When Ca2GeSiN4 in I-4 is calculated with DFT-PBEsol, the low-frequency dielectric constant is 15.
We ran DFT (r2SCAN) on Ru2AgGa4 in I4/mmm and found that its volumetric mass density is 8.937 g/cm³, its mean distance to the closest neighbouring atom is 2.610 angstrom, its lattice constant a is 6.057 angstrom, its length of lattice vector c is 5.966 angstrom and its average distance from the Ag site to its 8 nearest neighbors is 2.610 angstrom.
When Ti4TaWAl6 in C2/m is calculated with r²SCAN+SOC, the density of electronic states g(E) within roughly 0.4 eV on either side of the Fermi level is 0.623 states/eV per atom and the mixing enthalpy with respect to Cmmm Ti2TaAl3 and Cmmm Ti2WAl3 is 7.024 meV/atom.
We ran hybrid DFT (HSE06) on monoclinic Sr2Bi2O2Te3 in C2/m and found that its θ_D from elastic constants is 154.9 K.
We ran SevenNet-0 (machine-learned potential) on tetragonal Nb-Co-Cu compound NbCo2Cu in P4/mmm (remark: doubtful: it relaxed to a cell whose proportions differ from the given one's by over 8%) and found that its K_0 is 190 GPa.
We ran DFT-PBEsol on tetragonal ordered Mg0.5Cd0.5Sc in P4/mmm (keeping the MgSc2In lattice) and found that its density of electronic states g(E) within roughly 0.2 eV on either side of the Fermi level is 1.132 states/eV per atom, its Fermi-surface average of v_F is 2.921 10⁵ m/s, its isotropically averaged Drude plasma energy is 3.949 eV, its intraband plasma frequency ω_p (E ∥ ab) is 4.065 eV, its bare c-axis plasma frequency ω_p,c is 3.706 eV and its mean ρ_0 × λ over crystal directions is 12.30 10⁻¹⁶ Ω m².
We ran DFT (LDA) on NaSi in P3m1 (remark: doubtful: it includes the strain energy of another functional's geometry) and found that its formation enthalpy is 0.0 eV atom⁻¹.
We ran SG4 on tetragonal W-Rh compound WRh in P4/mmm and found that its density of electronic states g(E) within roughly 0.2 eV on either side of the Fermi level is 0.474 states/eV per atom, its Fermi-surface average of v_F is 7.504 10⁵ m/s, its isotropically averaged Drude plasma energy is 7.094 eV, its intraband plasma frequency ω_p (E ∥ ab) is 7.296 eV, its bare c-axis plasma frequency ω_p,c is 6.673 eV and its mean ρ_0 × λ over crystal directions is 7.781 10⁻¹⁶ Ω m².
We ran hybrid DFT (HSE06) on ScHfIrCu in F-43m and found that its cell volume per atom is 17 Å^3/atom.
When tetragonal AlGe2Sb in I-42d is calculated with DFT (r2SCAN), the cell volume per atom is 26 Å^3/atom.
When cubic magnesium tin fluoride (MgSnF6) in Fm-3m (pressurized to 16 GPa) is calculated with DFT-PBEsol, the low-frequency dielectric constant is 5.
We ran r²SCAN+D3(BJ) on cubic scandium fluoride (ScF3) in Pm-3m and found that its low-frequency dielectric constant is 7.